According to DFT (PBEsol), rhombohedral Sn$_5$Ge$_2$Si$_3$ in R3m (under 2 GPa) (remark: without LO-TO splitting) has a maximum zone-center phonon frequency (no LO-TO splitting) of 373 cm⁻¹.

According to DFT (PBEsol), rhombohedral Sc$_2$SeS in R$\bar{3}$m has a ⟨ρλ⟩ (orientational average) of 16.03 10⁻¹⁶ Ω m², a ρ$_{0λ}$ within the basal plane of 13.06 10⁻¹⁶ Ω m², an out-of-plane (c-axis) ρλ product of 29.37 10⁻¹⁶ Ω m², a Poisson's ratio from the Hill-averaged bulk and shear moduli of 0.281, a polycrystalline longitudinal elastic wave velocity v$_l$ of 6.031 km/s and a S-wave velocity of the polycrystalline material of 3.328 km/s.